| Compound | System | Method | Remark | Result |
|---|---|---|---|---|
| an adlayer of Cp on Al-terminated Al3Ti(110) | 1.4 nm² cell | rev-vdW-DF2 | - | work function at a coverage of 0.7 per nm² 4.23 eV; mean net charge per adsorbate from Bader analysis, coverage 0.7 per nm² -0.75 e; work function at a coverage of 1.4 per nm² 4.21 eV; mean net charge per adsorbate from Bader analysis, coverage 1.4 per nm² -0.76 e; work function at a coverage of 2.1 per nm² 4.24 eV; mean net charge per adsorbate from Bader analysis, coverage 2.1 per nm² -0.76 e |
| CH adlayer on Si-terminated Mo<sub>5</sub>Si<sub>3</sub>(110) | 1.01 nm² cell | rev-vdW-DF2 | at best metastable in rev-vdW-DF2 | work function at a coverage of 9.9 per nm² 4.02 eV; mean net charge per adsorbate from Bader analysis, coverage 9.9 per nm² -1.51 e; work function at a coverage of 11.9 per nm² 4.04 eV; mean net charge per adsorbate from Bader analysis, coverage 11.9 per nm² -1.50 e |